DFT results

MACE-MPA-0 (machine-learned potential) predicts that NbRuIrCo in Pmmm (-1.6% biaxial strain in the (001) plane) has an E_strained − E_unstrained of 10.05 meV per atom and an average of the two in-plane principal stresses (tension taken as positive) of -7.223 GPa.
HSE03 gives orthorhombic HfW2N in Cmmm a V/N of 14.6 Å³ per atom.
optB88-vdW predicts that cubic Lu2NiZn in Fm-3m has an average DOS within approximately ±0.2 eV of the Fermi level of 0.513 states/eV per atom and a mean Fermi velocity ⟨vF⟩ of 5.053 10⁵ m/s.
r2SCAN+D3(BJ) predicts that trigonal ordered PtSe0.75S1.25 in P3m1 has a density of 8.372 g/cm3, a nearest-neighbor distance averaged over all atoms of 2.418 Å, a unit-cell parameter a of 7.231 Å, a length of lattice vector c of 5.158 Å and a mean bond length between the Pt site and its 6 nearest neighbours of 2.435 Å.
DFT (PBEsol) predicts that tetragonal Ba3Ti2Se6 in I4/mmm has a density of 5.304 g/cm3, a nearest-neighbor distance averaged over all atoms of 2.671 Å, a unit-cell parameter a of 4.937 Å, a length of lattice vector c of 25.21 Å and an average Se-site bond length (first coordination sphere) of 2.492 Å.
r2SCAN+rVV10 predicts that tetragonal Sr2RuAgSi2 in P-4m2 (remark: doubtful: it includes the strain energy of another functional's geometry) has an E_f of -0.32 eV per atom.
r2SCAN+D3(BJ)-ATM predicts that cubic FrCsAgGaF6 in F-43m has an E_f of -2.70 eV per atom.
OFR2 gives fcc Ca in Fm-3m (uniaxial [111] strain of +3%) an ab-plane ρ × λ of 11.67 10⁻¹⁶ Ω m², a ρλ product along [001] of 13.39 10⁻¹⁶ Ω m², an E_strained − E_unstrained of 1.998 meV per atom and a uniaxial stress (tension positive) of 1.179 GPa.
Experiment gives unstrained SnO2 (rutile, P42/mnm) a highest zone-centre phonon of 782 cm⁻¹ (single crystal, B2g, Raman active). hybrid DFT (HSE06) gives rutile SnO2 in P42/mnm (biaxial ε∥ = +2%, (100) plane) (remark: without LO-TO splitting) a highest-frequency Γ mode without LO–TO splitting of 759 cm⁻¹.
DFT (r2SCAN) gives tetragonal FePb2 in I4/mcm a min. optical phonon freq. at Γ (imag. as negative) of -31.96 cm⁻¹.
PET-MAD-S 1.6 (machine-learned potential) gives Zr2TiAg in P4/mmm (remark: doubtful: it relaxed to a cell whose proportions differ from the given one's by over 8%) an elastic tensor component C44 of 61.47 GPa, a Poisson's ratio νH in the Hill approximation of 0.361, an aggregate compressional wave velocity VP of 4.423 km s⁻¹, an aggregate shear-wave velocity VS of 2.063 km s⁻¹ and a ΘD (elastic) of 253.2 K.
DFT (r2SCAN) gives monoclinic ZnHg3TeSe3 in Cm a mean bond length between the Zn site and its 4 nearest neighbours of 2.511 Å.
DFT (r2SCAN) gives orthorhombic CsLiCu2Br4 in I222 (uniaxial [100] strain of +1%) (remark: without LO-TO splitting) a highest-frequency Γ mode without LO–TO splitting of 305 cm⁻¹.
DFT (r2SCAN) predicts that monoclinic CaZrHf2O7 in C2 has a mean bond length between the Hf site and its 4 nearest neighbours of 1.975 Å.
DFT (PBEsol) predicts that ScIn2Te2S2 in Cm has an E_f of -0.75 eV per atom.
vdW-DF2 predicts that orthorhombic TiAlNb2O8 in C222 has an E_f of -3.08 eV per atom.